When HfMnIrSn in F-43m is calculated with BLYP, the ΔHf is -0.2 eV atom⁻¹.